1. α-cristobalite SiO2(101) with 2.4 OSiMe3 and 2.4 OH per nm², N atom (in a molecule with no bond to the surface; bonded to 2 H and C; accepting an H bond from O, donating 2 H bonds to O) of intact adsorbed aniline, coverage 0.61 per nm²: HSE06 ΔSCF on r2SCAN+rVV10 geometries (remark: not checked against measurements; one of several forms of this termination) core-level N 1s binding-energy shift (relative to N bonded to 2 H and C in gaseous aniline) -1.33 eV